DFT results

[HSEsol] Ta5Sb4 (space group I4/m), neutral Ta-on-Sb antisite, 27-atom cell: density of states within about 0.4 eV of the Fermi energy = 0.397 states/eV per atom
[GGA-PBEsol] rock-salt CrN (space group Fm-3m), Ta substituting for Cr, 1 in 16 (remark: not the ground state): density of states within about 0.4 eV of the Fermi energy = 0.905 states/eV per atom, electron spin polarization in an energy window around EF = 49.55 %, max. atomic spin moment ms = 1.919 μ_B
[r2SCAN-L] tetragonal V3W (space group P4/mmm), W-site Nb (Nb(W)), 1 out of 8: density of states within about 0.4 eV of the Fermi energy = 1.396 states/eV per atom
[GGA-PBEsol] MgV2O4 (space group I41/amd), Ag substituting for Mg, 1 in 4 (remark: not the ground state): density of states within about 0.4 eV of the Fermi energy = 0.635 states/eV per atom, electron spin polarization in an energy window around EF = 77.77 %, total spin moment ms of the cell = 14.52 μ_B, max. atomic spin moment ms = 1.462 μ_B